Computed values

Formula, Space group, Theory, Remark, Computed energy gap [eV]
PbSn3Br8, "R-3m, no. 166", DFT-HSE06, -, 2.72
AgNiF3, "R-3, no. 148", r²SCAN+U, -, 2.03
Cs3RbH4, "I4/mmm, no. 139", DFT-HSE06, -, 3.15
MnFeB, "Pmma, no. 51", DFT-r2SCAN, -, 0.00
KTaSiS5, "P-1, no. 2", DFT-HSE06, -, 1.62
TiAuAl, "F-43m, no. 216", DFT-HSE06, -, 1.06
C8H8ClNO2, "P21, no. 4", DFT-HSE06, -, 3.40
Sc2AuSn, "P21/m, no. 11", DFT-r2SCAN, -, 0.00
Cu2FeAlO4, "P-3m1, no. 164", DFT-HSE06, -, 1.72
Sr5Mg24, "I-43m, no. 217", DFT-r2SCAN, -, 0.00
Mo9Ni7P6, P-1, DFT-r2SCAN, -, 0.00
Na2CrCl4, "P21/c, no. 14", DFT-HSE06, -, 3.48
Mg4ZrPt15, "P4/mmm, no. 123", DFT-r2SCAN, -, 0.00
Sr2BeP2, Cmc21, DFT-HSE06, -, 0.27
Ba2InSbAs, "P21/m, no. 11", r²SCAN+rVV10, -, 0.00
Cs2NaGeCl5, "Cmc21, no. 36", r²SCAN+rVV10, -, 2.76
Y2FeCrO6, "P21/c, no. 14", DFT-HSE06, -, 3.10
Au2PoS, "Cm, no. 8", r²SCAN+rVV10, -, 0.00
TlPdGaF6, P312, DFT-r2SCAN, -, 2.32
Ta3WB4, "Pm, no. 6", DFT-r2SCAN, -, 0.00
Na2LiBr3, C2/m, r²SCAN+rVV10, -, 5.19
RbKNa2Li12Si4O16, "I4/m, no. 87", DFT-r2SCAN, -, 5.67
BaYInO4, "P21/c, no. 14", DFT-HSE06, -, 4.19
RbBaCrO4, "Pnma, no. 62", DFT-HSE06, -, 2.15
Ca2Au2Zn, "Immm, no. 71", DFT-r2SCAN, -, 0.00
Mg2Pd3Au4, "C2/m, no. 12", DFT-HSE06, -, 0.00
Ba4PtSBr2, "P2/m, no. 10", DFT-HSE06, -, 0.00
Ba4PdPtI2, P2/m, DFT-HSE06, -, 0.00
Sc2Zr3Ru2, C2/m, DFT-r2SCAN, -, 0.00
K2U2TiTe6, C2/m, DFT-HSE06, -, 0.44
Cs6AuBr2Cl3, "C2/m, no. 12", DFT-HSE06, -, 4.01
Tb2RuOsP2O2, P-4m2, DFT-r2SCAN, 4f levels left out, 0.00